DFT results

compound  symmetry  method  result
protactinium hafnium selenide PaHfSe4  C2/m, #12  r²SCAN+rVV10  electron effective mass along b 0.63 m₀; conduction-band effective mass along c 0.72 m₀; conduction-band effective mass along the bc-plane normal 19 m₀
K2Na2NpO4  C2/m  hybrid DFT (HSE06)  computed E_g (direct) 1.92 eV